First-principles data

Formula	Symmetry	System	Functional	Remark	d(C–O) in the lowest-energy structure found [Å]
nickel monoaluminide	Pm-3m	carbon-oxygen complex with each atom occupying its own nickel vacancy in an off-centre position, CsCl prototype, 108 atoms in the defect-free supercell	DFT (r2SCAN)	the two sharing one site, which wasn't tried, may be lower	2.73